DFT results

[r²SCAN+rVV10] Ba1 Li1 Se3 Y1 (space group Cmcm, no. 63): B0 = 47 GPa
[r2SCAN] Ge2 Ni10 O16 Sb1 (space group R-3m, no. 166): B0 = 181 GPa
[r2SCAN] Ga8 Mo1 Nb1 (space group Pm-3m, no. 221): B0 = 87 GPa
[r2SCAN] Al1 As2 Ga3 Li2 Te4 (space group Cm, no. 8): B0 = 39 GPa
[r2SCAN] Ti6Fe7 (space group I4/mmm): B0 = 173 GPa
[r2SCAN] Sc18O4N13H (space group P4/mmm): B0 = 198 GPa
[r2SCAN] Mo1 N3 Y1 (space group C2/c, no. 15): B0 = 60 GPa
[r²SCAN+rVV10] Ca1 Ir4 Sb10 Sn2 (space group P1, no. 1): B0 = 109 GPa
[r²SCAN+rVV10] Hf1 O1 S1 (space group R3m, no. 160): B0 = 143 GPa
[r2SCAN] Fe8Sn (space group R-3): B0 = 158 GPa
[r2SCAN] C2 W1 Y1 (space group Pnma, no. 62): B0 = 215 GPa
[r2SCAN] Eu3 Mg2 O16 Si4 Sr3 (space group P2/c, no. 13): B0 = 111 GPa
[r2SCAN] Au1 Bi1 In1 Pt1 (space group P3m1, no. 156): B0 = 99 GPa
[r²SCAN+rVV10] Cu3 Se4 V1 (space group P-43m, no. 215): B0 = 43 GPa
[r2SCAN] brookite (TiO₂): B0 = 216 GPa; vs lab value: TiO2 (rutile, P42/mnm): bulk modulus = 222 GPa (298 K)
[r2SCAN] Nb3 O6 Pa1 (space group R-3, no. 148): B0 = 125 GPa
[r2SCAN] Be2 Ge1 N4 Si1 (space group P2₁, no. 4): B0 = 222 GPa
[r²SCAN+rVV10] K3 Sb1 Te3 (space group P2₁3, no. 198): B0 = 13 GPa
[PBEsol] C15 ZrCr₂: B0 = 194 GPa; vs lab value: bulk modulus = 162 GPa (C15)
[r²SCAN+U] Al1 Co1 O4 Zn1 (space group P4₁22, no. 91): B0 = 220 GPa
[r²SCAN+rVV10] Ag4 Ba4 K2 Li2 Po3 Te9 (space group P1, no. 1): B0 = 33 GPa
[r2SCAN] In14 Mg3 N24 Sn3 Y4 (space group P3, no. 143): B0 = 137 GPa
[r2SCAN] O6 Rb2 Te1 W1 (space group P-43m, no. 215): B0 = 37 GPa
[r2SCAN] Dy1 In1 Pt1 (space group P-62m, no. 189): B0 = 112 GPa